DFT results

* monoclinic HfO2 [P21/c], In on Hf's site next to Sr on Hf's site: HSE06 hybrid DFT (remark: the host may rearrange around In_Hf–Sr_Hf(-1)) net spin moment (charge -1) 0 μB